DFT results

crystal; case; method; remark; result
hydroxylated rutile SnO2(110), with 4.7 terminal OH and 4.7 bridging OH per nm², after adsorbing 6.2 HCl per nm²; 1.29 nm² slab cell; r2SCAN+rVV10; sensitive to the slab's thickness; "mean Bader charge per added hydrogen atom bonded to 1 O 0.63 e; d(H-O), mean for added H bonded to 1 O 1.014 Å"
initially clean wurtzite ZnO(101̄0) surface after adsorption of 6.0 H atoms per nm²; 1.34 nm² slab cell; r2SCAN+rVV10; -; "mean Bader charge per added hydrogen atom bonded to 1 O 0.59 e; d(H-O), mean for added H bonded to 1 O 0.970 Å"
structurally rearranged amorphous SiO₂ carrying free OH groups after adsorbing 4.1 HF molecules per square nanometer; 1.45 nm² slab cell; r2SCAN+rVV10; "a rebuilt layer, which a real surface needn't reach; one patch of a glass that a learned potential made"; "mean Bader charge per added hydrogen atom bonded to 1 O 0.63 e; d(H-O), mean for added H bonded to 1 O 0.969 Å"
rearranged bare β-Si₃N₄(0001) after 3-for-1 replacement of nitrogen by fluorine (5.3 N replaced per nm²); 1.50 nm² slab cell; r2SCAN+rVV10; a rebuilt layer, which a real surface needn't reach; "mean Bader charge per added fluorine atom bonded to 1 Si -0.86 e; d(F-Si), mean for added F bonded to 1 Si 1.572 Å"
HF-treated Al₂O₃(0001) (alpha phase, bare before treatment, 15.3 molecules adsorbed per nm²); 1.37 nm² slab cell; r2SCAN+rVV10; a rebuilt layer, which a real surface needn't reach; "mean Bader charge per added fluorine atom bonded to 2 Al -0.90 e; d(F-Al), mean for added F bonded to 2 Al 1.819 Å"
HCl-adsorbed a-InGaZnO₄ (0.9 HCl/nm², initially bare surface); 1.16 nm² slab cell; r2SCAN+rVV10; one patch of a glass that a learned potential made; "mean Bader charge per added hydrogen atom bonded to 1 O 0.62 e; d(H-O), mean for added H bonded to 1 O 0.982 Å"
initially bare Pt(111), after adsorbing 11.2 Cl per nm²; 0.80 nm² cell; r2SCAN+rVV10; "a rebuilt layer, which a real surface needn't reach; r2SCAN+rVV10's magnetism here may be an artefact"; "mean Bader charge per added chlorine atom bonded to 2 Pt -0.25 e; d(Cl-Pt), mean for added Cl bonded to 2 Pt 2.352 Å"
restructured hydroxylated hexagonal La₂O₃(0001) carrying OH, following ligand exchange of 5.0 OH nm⁻² for Br; 1.20 nm² slab cell; r2SCAN+rVV10; a rebuilt layer, which a real surface needn't reach; "mean Bader charge per added bromine atom bonded to 3 La -0.71 e; d(Br-La), mean for added Br bonded to 3 La 3.141 Å"
initially bare Mo(110), after adsorbing 3.6 H per nm²; 0.84 nm² cell; r2SCAN+rVV10; -; "mean Bader charge per added hydrogen atom bonded to 3 Mo -0.51 e; d(H-Mo), mean for added H bonded to 3 Mo 1.991 Å"
hydroxyl-terminated monoclinic-phase HfO₂(1̄11) carrying 2.3 singly coordinated and 2.3 bridging OH groups per nm², after 3.1 OH groups per nm² were each replaced by one Cl; 1.31 nm² slab cell; r2SCAN+rVV10; -; "mean Bader charge per added chlorine atom bonded to 2 Hf -0.71 e; d(Cl-Hf), mean for added Cl bonded to 2 Hf 2.705 Å"
previously adsorbate-free (101̄0) face of GaN loaded with 4.1 HF per square nanometer; 0.99 nm² slab cell; r2SCAN+rVV10; -; "mean Bader charge per added hydrogen atom bonded to 1 N 0.43 e; d(H-N), mean for added H bonded to 1 N 1.025 Å"
hydroxylated anatase TiO₂(001) with 4.7 terminal OH/nm² after adsorption of 1.6 HF/nm²; 1.28 nm² slab cell; r2SCAN+rVV10; a rebuilt layer, which a real surface needn't reach; "mean Bader charge per added fluorine atom bonded to 1 Ti -0.67 e; d(F-Ti), mean for added F bonded to 1 Ti 1.818 Å"
clean p(2×2)-reconstructed Ge(100) surface with asymmetric (buckled) dimers after uptake of 6.3 HCl/nm²; 1.28 nm² slab cell; r2SCAN+rVV10; a rebuilt layer, which a real surface needn't reach; "mean Bader charge per added chlorine atom bonded to 1 Ge -0.54 e; d(Cl-Ge), mean for added Cl bonded to 1 Ge 2.169 Å"
initially unpassivated cubic TaN(100) with chlorine adsorbed to an areal density of 15.6 atoms/nm²; 0.77 nm² slab cell; r2SCAN+rVV10; "a rebuilt layer, which a real surface needn't reach; r2SCAN+rVV10's magnetism here may be an artefact; the slab may be too thin; the starting surface has a lower form"; "average Bader partial charge on added Cl with 2-fold Ta coordination and at least one bonded Ta more than 0.6 Å above it -0.66 e; mean bonded Cl–Ta interatomic distance for introduced chlorine (coordinated by 2 Ta, at least one exceeding its height by more than 0.6 Å) 2.490 Å"
Si(110):H (one H per top Si atom) after 7.2 nm⁻² of the H is displaced by Br; 1.25 nm² slab cell; r2SCAN+rVV10; a rebuilt layer, which a real surface needn't reach; "mean Bader charge per added bromine atom bonded to 1 Si -0.67 e; d(Br-Si), mean for added Br bonded to 1 Si 2.227 Å"
initially bare AlN(10-10), after adsorbing 2.2 HBr per nm²; 0.93 nm² cell; r2SCAN+rVV10; -; "mean Bader charge per added hydrogen atom bonded to 1 N 0.40 e; d(H-N), mean for added H bonded to 1 N 1.025 Å"
bixbyite In₂O₃(111) slab with 2.3 H adatoms per nm² on its originally bare surface; 1.78 nm² slab cell; r2SCAN+rVV10; electrons probably enter the slab's conduction band, so it's sensitive to the cell and method; "mean Bader charge per added hydrogen atom bonded to 1 O 0.58 e; d(H-O), mean for added H bonded to 1 O 0.964 Å"
N-covered Ni(100) at a coverage of 16.7 N atoms/nm², starting from the clean surface; 0.96 nm² slab cell; r2SCAN+rVV10; "a rebuilt layer, which a real surface needn't reach; its electronic state is in doubt"; "mean Bader charge per added nitrogen atom bonded to 5 Ni -1.08 e; d(N-Ni), mean for added N bonded to 5 Ni 1.814 Å"
Si₀.₅Ge₀.₅(100)-(2×1), initially with one H on each dimer atom, in which 6.5 H per nm² have been swapped for Cl; 1.23 nm² slab cell; r2SCAN+rVV10; one random arrangement of the alloy; "mean Bader charge per added chlorine atom bonded to 1 Si -0.75 e; d(Cl-Si), mean for added Cl bonded to 1 Si 2.046 Å"
O-covered Al(111) at a coverage of 3.6 O atoms/nm², starting from the clean surface; 0.83 nm² slab cell; r2SCAN+rVV10; -; "average net Bader charge of O adatoms in fcc hollows, each bound to 3 Al -1.82 e; average bond distance r(O–Al) at the fcc adsorption site (added O coordinated by 3 Al) 1.824 Å"
initially bare MgO(100), after adsorbing 5.7 HCl per nm²; 1.41 nm² cell; r2SCAN+rVV10; a rebuilt layer, which a real surface needn't reach; "mean Bader charge per added hydrogen atom bonded to 1 O 0.60 e; d(H-O), mean for added H bonded to 1 O 0.972 Å"
a rearranged form of fluorinated monoclinic ZrO2(-111), with F, after replacing 1.5 O per nm² by 2 F each; 1.33 nm² cell; r2SCAN+rVV10; a rebuilt layer, which a real surface needn't reach; "mean Bader charge per added fluorine atom bonded to 2 Zr -0.75 e; d(F-Zr), mean for added F bonded to 2 Zr 2.106 Å"
F-covered W(110) at a coverage of 4.7 F atoms/nm², starting from the clean surface; 0.85 nm² slab cell; r2SCAN+rVV10; -; "mean Bader charge per added fluorine atom bonded to 3 W -0.74 e; d(F-W), mean for added F bonded to 3 W 2.256 Å"
initially bare diamond(100), with symmetric dimers (2×1), after adsorbing 7.9 H per nm²; 1.01 nm² cell; r2SCAN+rVV10; r2SCAN+rVV10's magnetism here may be an artefact; "mean Bader charge per added hydrogen atom bonded to 1 C 0.01 e; d(H-C), mean for added H bonded to 1 C 1.091 Å"
initially bare Cu(111), after adsorbing 13.7 S per nm²; 0.66 nm² cell; r2SCAN+rVV10; a rebuilt layer, which a real surface needn't reach; "average Bader partial charge on added S with 5-fold Cu coordination and at least one bonded Cu more than 0.6 Å above it -0.78 e; mean bonded S–Cu interatomic distance for introduced sulfur (coordinated by 5 Cu, at least one exceeding its height by more than 0.6 Å) 2.295 Å"
hydroxylated bixbyite Y₂O₃(111) slab with 3.1 OH_br per nm² plus 0.5 adsorbed HF per nm²; 1.94 nm² slab cell; r2SCAN+rVV10; -; "mean Bader charge per added hydrogen atom bonded to 1 O 0.55 e; d(H-O), mean for added H bonded to 1 O 0.963 Å"
H-covered NiAl(110) at a coverage of 1.1 H atoms/nm², starting from the clean surface; 0.92 nm² slab cell; r2SCAN+rVV10; -; "mean Bader charge (added H bonded to 1 Al and 2 Ni) -0.44 e; mean H-Ni bond length (added H bonded to 1 Al and 2 Ni) 1.673 Å; mean H-Al bond length (added H bonded to 1 Al and 2 Ni) 2.037 Å"
F-covered InP(110) at a coverage of 5.4 F atoms/nm², starting from the clean surface; 1.47 nm² slab cell; r2SCAN+rVV10; a rebuilt layer, which a real surface needn't reach; "mean Bader charge per added fluorine atom bonded to 1 P -0.82 e; d(F-P), mean for added F bonded to 1 P 1.571 Å"
Cl-covered Ru(0001) at a coverage of 11.9 Cl atoms/nm², starting from the clean surface; 0.76 nm² slab cell; r2SCAN+rVV10; -; "average net Bader charge of Cl adatoms in fcc hollows, each bound to 3 Ru -0.38 e; average bond distance r(Cl–Ru) at the fcc adsorption site (added Cl coordinated by 3 Ru) 2.444 Å"